First-principles data

With HISS, we obtain for the (10-10) surface of Ti2Ni3Cu3 (space group R32) (3.9 Å film) a computed band gap of 0.0 eV.
Calculations on monoclinic InSbSTe2 (space group Pm) with HSE06+D3 yield a computed band gap of 0.6 eV.
With AM05, we obtain for the (110) surface of ScAgCuIn (space group F-43m) (6.9 Å film) a computed band gap of 0.0 eV.
With LDA, we obtain for tetragonal intermetallic Ti2MoCu (110) (space group P4/mmm) (film thickness 8.9 Å) a computed band gap of 0.0 eV.
Calculations on a (001) film of intermetallic Au3Ga2Al (t_film ≈ 10 Å, surface ∥ parent {001}_tet, Ag replacing the outermost Au) with HSE yield a computed band gap of 0.0 eV.
Calculations on trigonal GaSiO3 (11-20) (space group P-31m) (film thickness 7.0 Å) with HSEsol yield a computed band gap of 4.6 eV.
Calculations on orthorhombic intermetallic HfCoAl2 (001) (space group Cmcm) (film thickness 6.6 Å) with PBEsol+DMFT yield a computed band gap of 0.0 eV.
With r²SCAN, we obtain for hexagonal intermetallic Cu6InSn (11-20) (space group P-6m2) (film thickness 8.1 Å) a computed band gap of 0.0 eV.
With HISS+SOC, we obtain for tetragonal intermetallic Ca2AuGa (space group P4/mmm) a computed band gap of 0.0 eV.
With HSE03, we obtain for tetragonal intermetallic CaLa2Zn3 (space group P4/mmm) a computed band gap of 0.0 eV.
Calculations on a sheet of triclinic Re2SSeTe2 (space group P-1) (3-layer-thick film) with HSE06+D3(BJ) yield a computed band gap of 1.3 eV.
Calculations on CdGeP2 chalcopyrite with MS2 yield a computed band gap of 1.3 eV. In experiments on it, the band gap is 1.72 eV (chalcopyrite, 298 K, direct).
Calculations on orthorhombic intermetallic NiCu3 (001) (space group Pmmn) (film thickness 12.9 Å) with LDA yield a computed band gap of 0.0 eV. Experiment gives bulk Cu0.75Ni0.25 (alloy, Fm-3m) a band gap of 0 eV (metallic, no gap).
With HSE, we obtain for tetragonal intermetallic TiPd5Cu2 (100) (space group I4/mmm) (film thickness 7.9 Å) a computed band gap of 0.0 eV.
With PBEsol+D3(BJ), we obtain for a sheet of Sb4S2SeTe3 (space group Cm) (2 layers) a computed band gap of 0.2 eV.
With HSE, we obtain for rhombohedral Pb3Sn2Se4Te (space group R3m) a computed band gap of 0.5 eV.